Computed values

wurtzite GaN [P63mc], B on Ga's site next to Mn on Ga's site, charge +2, spin 1, about Cs symmetry, nucleus: N with 1 Mn at 1.69 Å and 2 Ga at 2.00 Å, 1.69 Å from the atom with the most spin
functional: DD-PBE0 on HSE06 geometries
¹⁴N isotropic hyperfine coupling constant: -2.98 MHz
¹⁴N dipolar HFCC A_dip (A∥ = A_iso + 2A_dip): -1.78 MHz
quadrupolar coupling constant CQ for nitrogen-14: 0.79 MHz
net spin within the atom's Voronoi cell: -0.038 electrons

wurtzite AlN [P6₃mc, No. 186], Mg-Li pair (Mg_Al–Li_Al), charge -1, spin 1, about Cs symmetry, nucleus: N with 3 Al at 1.82 to 1.85 Å and 1 Li at 1.92 Å, 3.23 Å from the atom with the most spin, mean of 2 alike
functional: HSE06
¹⁴N isotropic hyperfine coupling constant: 2.48 MHz
¹⁴N dipolar HFCC A_dip (A∥ = A_iso + 2A_dip): 1.35 MHz
quadrupolar coupling constant CQ for nitrogen-14: -0.53 MHz
quadrupole asymmetry parameter: 0.32
net spin within the atom's Voronoi cell: 0.062 electrons
net s-electron spin within the atom's projector augmented-wave sphere: 0.003 electrons